formula, space group, case, functional, remark, result
rearranged form of bare β-Si3N4(0001), -, "recoil ejection of Si from the surface, kick along the outward normal to the Si atom, which has 4 Si-N bonds to the surface and lies 0.61 Å below the highest atom, 1.50 nm² cell at 0 K, one trajectory after a recoil of 19.68 eV", r²SCAN molecular dynamics, -, Si height change z(4.74 fs) − z(0) 0.54 Å; Si height change z(9.93 fs) − z(0) 1.07 Å; Si height change z(14.57 fs) − z(0) 1.52 Å; Si height change z(20.62 fs) − z(0) 2.05 Å; Si height change z(27.5 fs) − z(0) 2.58 Å; Si height change z(34.11 fs) − z(0) 3.02 Å
2H-MoS2, -, "C_S-C_S pair, 2H, exp. lattice constants, q = -1, D_3h defect symmetry", r²SCAN, -, d(C–C) at the defect 1.682 Å; net spin magnetic moment 1 μB
amorphous Ga-Zn oxide (Ga:Zn = 1:5), -, "O atom (neighbours Ga at 1.81 Å (which has 4 O), Zn at 1.91 Å (4 O), Zn at 2.01 Å (4 O)), defect-free, quenched sample 2, 1 eV broadening, energy scale calibrated to ZnO's measured peak", r²SCAN with half a core hole, not checked against measurements; a learned potential made the glass, X-ray absorption cross section at the single peak of the oxygen K edge 1.44 Mb
orthorhombic Ta3N5, -, "vanadium substituting for Ta, occupying 8f with 6 N neighbours averaging 2.09 Å, V at -1.69 eV and Ta at -1.68 eV relative to the elemental phases", r²SCAN with HSE06 band edges, not converged with the cell's size; not checked against measurements, E_form at the VBM (q = -3) 7.77 eV
"hydroxylated β-Ga2O3(010), with 5.8 terminal OH and 5.8 bridging OH per nm²", -, "C atom (in C2H3O2; bonded to 3 H and C) of the adsorbed product of the step OH* + AcOH → OAc* + H2O, coverage 0.73 per nm²", r²SCAN ΔSCF on r²SCAN+rVV10 geometries, not checked against measurements; the product may have lower forms, "C 1s XPS chemical shift referenced to the C atom bonded to C and 3 H in the free AcOH molecule -0.88 eV; initial-state contribution to the C 1s core-level shift relative to C bonded to 3 H and C in gas-phase AcOH 0.15 eV; relaxation contribution to the C 1s chemical shift, referenced to carbon bonded to 3 H and one C in the free AcOH molecule -1.03 eV"
"Si_2Ge≡Ge• dangling bond with added Cl, near the SiO2/relaxed Si0.75Ge0.25(001) interface", -, 0.9 Å from interface 1 on the Si0.75Ge0.25 side, HSE, "one site in one model; the site was built around H, so may be tight; a lower structure may be missing; not checked against measurements", "passivation energy referenced to molecular Cl2 (negative = exothermic, E_F at mid-gap of Si0.75Ge0.25) -1.95 eV; passivation energy using HCl, liberating 1/2 H2, negative when exothermic, with E_F at gap centre of Si0.75Ge0.25 -0.97 eV"
cubic diamond (C), -, "Al_C-Sn_C pair, charge 0, spin 1/2, about Cs symmetry, nucleus: C with 4 C at 1.50 to 1.55 Å, 4.33 Å from the atom with the most spin, mean of 2 alike", r²SCAN on HSE06 geometries, -, integrated spin magnetization in the atom's Voronoi volume 0.016 electrons
rhombohedral NbLiO3, R3c, K_Li, HSE, a further charge may be stable, lowest stable charge state q 0.00 e
wurtzite GaN, P63mc, "Sc on Ga's site next to interstitial N, charge 0, spin 1/2, about C1 symmetry, nucleus: Ga with 4 N at 1.84 to 1.93 Å, 1.84 Å from the atom with the most spin", r²SCAN on HSE06 geometries, the isotropic part lacks core polarization; in a test radical the isotropic part was over 25% off the all-electron value, ⁶⁹Ga isotropic hyperfine coupling -71.0 MHz; Ga-69 dipolar hyperfine constant A_dip (A∥ = A_iso + 2A_dip) 1.86 MHz
reaction Pt(CH3)2(cod)(g) + CH3CH(CH3)OH(g) → Pt(s) + CH3C(CH3)O(g) + 5 C2H2(g) + 5 H2(g), -, "cod: 1,5-cyclooctadiene", ωB97M-V with measured sublimation enthalpies, this method missed its lab check, Δ_rH(298 K) 11.29 eV
amorphous In-Ga-O with In:Ga = 2:1, -, "In atom (bonded to 6 O and 1 H; to 6 O without the defect; 2.27 Å from the defect) at interstitial H (charge -1; as H on metal; nearest metals In at 1.8 Å, In at 2.3 Å, Ga at 2.5 Å, In at 3.2 Å and Ga at 3.5 Å)", LAK on r²SCAN geometries, "such values missed their lab check, which had only other elements; a learned potential made the glass; usually not the lowest form at this charge", ¹¹⁵In quadrupolar coupling constant C_Q 199 MHz
rhombohedral AlLaO3, -, "N_O, total magnetic moment 1 μB for q = 0 and 0 μB for q = -1", HSE, -, acceptor ionization energy (0/-) 1.94 eV; (0/-) defect level below the bottom of the conduction band 3.52 eV
clean rutile TiO2(110), -, "ordered monolayer of the amine C18H39N (R-NH2 → RNH2*, R = octadecyl), 5.23 molecules/nm², 2 per cell", rev-vdW-DF2, not checked against measurements; sensitive to the slab's thickness; not every molecule is bonded to the surface, "ΔE_rxn per molecule (vs uncoated surface + gas, negative if favourable) -2.42 eV; ΔE_rxn per unit area (vs uncoated surface + gas, negative if exothermic) -12.7 eV/nm²"
hexagonal La2O3, -, "Al_La-Al_La pair, charge 0, Ci but nearly C2h symmetry, local vibrational mode: the highest of 7", r²SCAN, -, proportion of the vibrational mode's kinetic energy carried by the other atom of the defect's Al pair 0.25; fraction of the mode's kinetic energy on one of the two Al atoms of the defect 0.22; fractional contribution to the mode's kinetic energy from the largest contributor of 4 oxygen atoms 1.77 Å from the defect's aluminum 0.17; fraction of the mode's kinetic energy on an O atom 1.77 Å from the defect's Al (2nd largest fraction among 4 such atoms) 0.14; proportion of the vibrational mode's kinetic energy carried by an O neighbour 1.77 Å away from the Al of the defect (3rd greatest share of 4 such neighbours) 0.09; fraction of the mode's kinetic energy on one O atom 1.77 Å from the defect Al (4th largest among 4 such O atoms) 0.09
reaction Rh(MeCp)(chd)* → Rh(cyclo[C(CH2)CHCHCHCH])(chd)* + H* on Rh(100), -, "chd: 1,3-cyclohexadiene", harmonic transition-state theory on optB88-vdW//rev-vdW-DF2, "the same calculation in rev-vdW-DF2 missed its lab check on barriers; an adsorbed state has a lower form, perhaps behind a barrier", lg(k_fwd/s⁻¹) at 200 °C 9.2; lg(k_fwd/s⁻¹) at 300 °C 9.8; lg(k_fwd/s⁻¹) at 400 °C 10.3
amorphous In-Ga oxide (In:Ga = 1:2), -, "O atom (bonded to 1 In and 2 Ga; 3.86 Å from the defect) at interstitial H (charge -1; as a hydroxyl; nearest metals Ga at 2.5 Å, Ga at 2.6 Å, In at 2.9 Å, In at 3.1 Å and Ga at 3.3 Å)", r²SCAN, "not checked against measurements; a learned potential made the glass; it may ionize in a larger cell; metals trap two of the electrons, and in HSE06 such forms are almost never as stable as charge +1; without the cell's charged background, about 0.2 eV higher per unit of positive charge; with the core hole its sign may differ", initial-state O 1s binding energy relative to the average for oxygen in the defect-free film 0.42 eV; initial-state ΔBE(O 1s) vs. the same atom without the defect 0.31 eV
the reaction MoCl4* → MoCl3* + Cl* on Mo(321) precovered with 5.4 Al per nm², -, 1.11 nm² cell, optB88-vdW//rev-vdW-DF2, the same calculation in rev-vdW-DF2 missed its lab check on clean surfaces' barriers, "transition-state energy relative to the gas-phase reactant -4.44 eV; change in apparent activation energy relative to the clean surface, both measured from the gas phase 1.38 eV"
the aqueous cleavage of the Ge-O bond of Ge(GeH3)3-OGeH3 (a cluster model of germanium's native oxide) by H3PO4, -, "3 further explicit waters, etchant at 1 mol/L, associative path", LC-ωPBE-D3(BJ)/SMD//B3LYP-D4, "this method missed its lab check; no saddle was found, so a constrained structure stands in for it", "G_rel(TS2) at 25 °C (Ge–O bond rupture, isolated reactants = 0) 21.7 kJ/mol"
amorphous SiO2 with an orthorhombic Hf0.5Zr0.5O2(100) overlayer, -, Zr atom (bonded to 1 H at 2.04 Å and 6 O at 2.05 to 2.28 Å; bonded to the added H; 1.4 Å into the orthorhombic Hf0.5Zr0.5O2 from the interface) at an O vacancy with added 2 H (charge 0; 0.3 Å into the amorphous SiO2 from the interface) in a stack, HSE06 ΔSCF, atoms' shifts narrowly missed their lab check; one small model of the interface; the alloy is an ordered stand-in; atoms move off their sites, ΔBE Zr 3d vs. the mean reference line in pristine orthorhombic Hf0.5Zr0.5O2 0.16 eV
substitutional Rh atom in the top layer of Ru(10-10), -, -, r²SCAN+rVV10 on rescaled rev-vdW-DF2 geometries, the same calculation in rev-vdW-DF2 missed its lab check on pure metals, "substitution energy E_sub (Rh on the Ru site, elemental solid reference states) -0.39 eV; energy of segregation from the corresponding site 4.6 Å deep to this site (negative if favorable) -0.33 eV"
Zr2Al2O7 with an amorphous structure, -, "reaction Zr-O + NH3 → Zr-NH2 + H-O of one molecule with one Zr-O bond, attack at the Zr of one ZrO7 unit, on a typical 2.17 Å bond whose leaving O is linked to 1 Al and 2 Zr at 97° and 107° to it", rev-vdW-DF2 on r²SCAN+rVV10 geometries, "barely checked against measurements; a learned potential made the glass; other bonds change too; probably about 0.2 eV too low, to judge by coupled cluster on molecules; the search is unsure in glasses with a metal; the attacked bond doesn't fully break", transition state energy E_TS (referenced to the free gas and pristine glass) 3.68 eV
amorphous In-Ga-Zn oxide (In:Ga:Zn = 2:1:1), -, "O atom (bonded to 2 In and 2 Zn; to 2 In and 1 Zn without the defect; 2.66 Å from the defect) at an O vacancy with one H 3.4 Å away (charge -1; as H on metal; the missing O was bonded to 3 In and 1 Zn; the metals nearest to the vacant site are Ga at 1.6 Å, In at 1.7 Å, In at 2.4 Å, Zn at 3.0 Å and In at 3.6 Å)", LAK on r²SCAN geometries, "such values missed their lab check; a learned potential made the glass; metals trap two of the electrons, and in HSE06 such forms are almost never as stable as charge +1", ¹⁷O quadrupolar coupling constant C_Q -2.86 MHz
aqueous-phase [Ce(C3H6NO3)(H2O)6]2+, -, "capped square antiprismatic, doublet, ligand bound by 1 alcohol OH, 1 amine N and 1 carboxyl O, protonated at coordinated alcohol O; ligand, in any protonation state: L-serinate", ωB97M-V/SMD//B3LYP-D4 with no outer waters, -, Wiberg bond order of the Ce–O(carboxyl) bond 0.42; Wiberg bond index between Ce and the ligand's alcohol OH 0.28; Wiberg bond order of the Ce–N(amine) bond 0.33; minimum cerium–water Wiberg bond index 0.28; greatest Ce–O_w Wiberg index among the water ligands 0.30
amorphous Ga-Zn-O with Ga:Zn = 1:1, -, "O atom (bonded to 2 Ga and 1 Zn; 3.74 Å from the defect) at an O vacancy with one H 2.5 Å away (charge -1; as H on metal; the missing O was bonded to 1 Ga and 2 Zn; the metals nearest to the vacant site are Ga at 1.6 Å, Zn at 1.7 Å, Zn at 2.2 Å, Ga at 2.9 Å and Ga at 3.3 Å)", r²SCAN, "not checked against measurements; a learned potential made the glass; metals trap two of the electrons; without the cell's charged background, about 0.2 eV higher per unit of positive charge; with the core hole its sign may differ", initial-state O 1s binding energy relative to the average for oxygen in the defect-free film -0.30 eV; initial-state ΔBE(O 1s) vs. the same atom without the defect -0.01 eV